orthorhombic ZrMnRb₂Se₄ [Fddd] by r2SCAN+rVV10 -> ΔEf -1.4 eV atom⁻¹